First-principles data

[r²SCAN+rVV10] Ru(0001) slab, initially bare, with H surface coverage of 1.3 atoms per square nanometre, 0.76 nm^2 surface supercell (remark: from a provisional projection): mean ICOHP of the intact back bonds to Ru before the modification (surface Ru bonded to 1 H of the added atoms) = -1.57 eV, mean ICOHP of the intact back bonds to Ru after the modification (surface Ru bonded to 1 H of the added atoms) = -1.49 eV